Computed values

[r2SCAN+SOC] GaSbS3 (space group Pnma), holes: S at carrier concentration 1e+18 cm⁻³ and T = 600 K = 742 uV/K, S at carrier concentration 1e+19 cm⁻³ and T = 600 K = 543 uV/K, S at carrier concentration 1e+20 cm⁻³ and T = 600 K = 345 uV/K, S at carrier concentration 1e+21 cm⁻³ and T = 600 K = 151 uV/K
[r2SCAN+SOC] Ag2CuAsSe4 (space group I-4), electron transport (remark: The undoped crystal's own electrons and holes change the coefficient by 10 μV/K or more up to 10¹⁹ per cm³ at 300 K, up to 10²⁰ at 600 K and up to 10²⁰ at 900 K, and the second set's often at heavier doping and lower temperature too. Those values hang on the gap, and on giving electrons and holes the same relaxation time. r2SCAN can close a real gap. HSE06 gives these bands a gap of 0.41 eV): S at carrier concentration 1e+18 cm⁻³ and T = 600 K = -28 uV/K, S at carrier concentration 1e+19 cm⁻³ and T = 600 K = -61 uV/K, S at carrier concentration 1e+20 cm⁻³ and T = 600 K = -136 uV/K, S at carrier concentration 1e+21 cm⁻³ and T = 600 K = -65 uV/K
[r2SCAN+SOC] AgCuIn2Te4 (space group I-42m), hole carriers (remark: The undoped crystal's own electrons and holes change the coefficient by 10 μV/K or more up to 10¹⁸ per cm³ at 300 K, up to 10¹⁹ at 600 K and up to 10²⁰ at 900 K, and the second set's often at heavier doping and lower temperature too. Those values, of which some even have their sign reversed, hang on the gap, and on giving electrons and holes the same relaxation time. r2SCAN usually makes a gap too narrow. HSE06 gives these bands a gap of 0.52 eV): S at carrier concentration 1e+18 cm⁻³ and T = 600 K = -96 uV/K, S at carrier concentration 1e+19 cm⁻³ and T = 600 K = 181 uV/K, S at carrier concentration 1e+20 cm⁻³ and T = 600 K = 167 uV/K, S at carrier concentration 1e+21 cm⁻³ and T = 600 K = 64 uV/K
[HSE06+SOC] ScInS3 (space group Cmc21), hole carriers: S at carrier concentration 1e+18 cm⁻³ and T = 600 K = 562 uV/K, S at carrier concentration 1e+19 cm⁻³ and T = 600 K = 365 uV/K, S at carrier concentration 1e+20 cm⁻³ and T = 600 K = 178 uV/K, S at carrier concentration 1e+21 cm⁻³ and T = 600 K = 65 uV/K
[HSE06+SOC] RbH2PO4·H2O (space group P21/c), hole carriers (remark: The holes are so heavy that they may hop rather than move in bands, which the calculation assumes): S at carrier concentration 1e+18 cm⁻³ and T = 600 K = 850 uV/K, S at carrier concentration 1e+19 cm⁻³ and T = 600 K = 651 uV/K, S at carrier concentration 1e+20 cm⁻³ and T = 600 K = 453 uV/K, S at carrier concentration 1e+21 cm⁻³ and T = 600 K = 254 uV/K
[r2SCAN+SOC] LaScS3 (space group Pnma), electron transport: S at carrier concentration 1e+18 cm⁻³ and T = 600 K = -710 uV/K, S at carrier concentration 1e+19 cm⁻³ and T = 600 K = -513 uV/K, S at carrier concentration 1e+20 cm⁻³ and T = 600 K = -320 uV/K, S at carrier concentration 1e+21 cm⁻³ and T = 600 K = -147 uV/K
[r2SCAN+SOC] β-CuI (space group P-3m1), hole carriers: S at carrier concentration 1e+18 cm⁻³ and T = 600 K = 601 uV/K, S at carrier concentration 1e+19 cm⁻³ and T = 600 K = 404 uV/K, S at carrier concentration 1e+20 cm⁻³ and T = 600 K = 224 uV/K, S at carrier concentration 1e+21 cm⁻³ and T = 600 K = 112 uV/K
[HSE06+SOC] Y3AlO6 (space group Cmc21), hole carriers: S at carrier concentration 1e+18 cm⁻³ and T = 600 K = 715 uV/K, S at carrier concentration 1e+19 cm⁻³ and T = 600 K = 516 uV/K, S at carrier concentration 1e+20 cm⁻³ and T = 600 K = 318 uV/K, S at carrier concentration 1e+21 cm⁻³ and T = 600 K = 124 uV/K